crystal, system, functional, remark, adsorption energy ΔE_ads of the unreacted species (more negative = more strongly bound) [eV], energy of reaction (infinitely separated reactants to product) [eV]
a-SiO₂ (4.1 F/nm²), "etch step (*O)2SiF2 + ClF3(g) → (*O)SiF3 + *OClF2 (ClF3 breaking the Si-O back bond; once the site has reacted with 1 HF), reacting Si: initial d(Si-F) = 1.56, 1.57 Å, d(Si-O) = 1.60, 1.60 Å, 1.60 Å bond broken, 1.45 nm² supercell", HSE06-D3(BJ)//r2SCAN+rVV10 with a CCSD(T) cluster correction, "not checked against measurements; one patch of a glass that a learned potential made; one site of one small amorphous model; the surface is metastable, as it has a lower form", -0.30, -0.34
Si(110):H (1 H per top Si), "etch step (*Si)(*SiH)2SiI + HI(g) → (*SiH)2SiI2 + *SiH (HI breaking the Si-Si back bond), cell area 1.25 nm²", HSE06-D3(BJ)//r2SCAN+rVV10, not checked against measurements, -0.27, -0.34